Computed values

1. a free-standing (100) film of 8 cation layers cut from tetragonal (P42/nmc) Hf0.5Zr0.5O2, indexed on a 3.6 × 3.6 × 5.2 Å cell, Hf and Zr in alternate planes, with 1 × (O added as a peroxide) on each face per 37 Å² cell: r²SCAN+rVV10 (remark: not checked against measurements; it may have no barrier to the lower form; only metastable) cation Bader charge averaged over cation layer 7 (layer 1 at the face with the higher vacuum level) 2.65 e, cation Bader charge averaged over cation layer 8 (layer 1 at the face with the higher vacuum level) 2.60 e